Simulation summary

As3Ga2In (space group #25) by revTPSS (remark: doubtful: it includes the strain energy of another functional's geometry) -> E_form -0.24 eV/atom
ordered Ta0.5Nb0.5TiC (space group #156) by HSE06 hybrid DFT (remark: doubtful: it includes the strain energy of another functional's geometry) -> E_form -0.71 eV/atom
N3TaW2 (space group #186) by DFT (PBEsol) -> E_form -0.38 eV/atom
Cl3CsPb (space group #63) by r2SCAN+SOC -> E_form -1.71 eV/atom
Rb5KSOTe (space group P4mm) by SevenNet-l3i5 (machine-learned potential) -> E_form -0.96 eV/atom
N4Ti3 (space group #12) by DFT (PBEsol) -> E_form -1.58 eV/atom
Al6CuLa (space group #123) by PET-MAD-S 1.6 (machine-learned potential) -> E_form -0.32 eV/atom
Pd2B (space group C2/m) by PET-OMat-S (machine-learned potential) -> E_form -0.18 eV/atom
Cu2TlAlSe2S2 (space group P1) by SevenNet-l3i5 (machine-learned potential) -> E_form -0.48 eV/atom
NaFeO3 (space group R-3) by DFT-LDA -> E_form -1.61 eV/atom
NTiZr (space group #65) by DFT (PBEsol) -> E_form -1.40 eV/atom
Li4PbSb2 (space group #166) by DFT (PBEsol) -> E_form -0.48 eV/atom
AlAsPY (space group #156) by DFT-LDA -> E_form -0.64 eV/atom
As4Sn3Y (space group #221) by OFR2 (remark: doubtful: it includes the strain energy of another functional's geometry) -> E_form -0.42 eV/atom
BiPd3 (space group #59) by PET-MAD-S 1.6 (machine-learned potential) -> E_form -0.25 eV/atom
AuCaPSr (space group #216) by HSE06 hybrid DFT -> E_form -0.90 eV/atom
CaN6 (space group Fddd) by DFT (PBEsol) -> E_form -0.24 eV/atom; vs observed: formation enthalpy = 14 kJ/mol (orthorhombic)
C3NTi4V4 (space group #107) by DFT-LDA (remark: doubtful: it includes the strain energy of another functional's geometry) -> E_form -0.82 eV/atom
HfN2VZr (space group #160) by DFT-LDA -> E_form -1.62 eV/atom
AsP2Ta3 (space group #43) by PET-MAD-S 1.6 (machine-learned potential) -> E_form -0.88 eV/atom
Al2P2Se5S (space group Cm) by PBEsol+D3 (remark: doubtful: it includes the strain energy of another functional's geometry) -> E_form -0.36 eV/atom
BiK2Na (space group #194) by r2SCAN-L -> E_form -0.49 eV/atom
Na2O2Zn (space group #139) by DFT (PBEsol) -> E_form -1.34 eV/atom; vs observed: Na2O2Zn (phase not stated): formation enthalpy = -188 kcal/mol (298 K)
Cu3Ge (space group I4/mmm) by r2SCAN+rVV10 -> E_form 0.02 eV/atom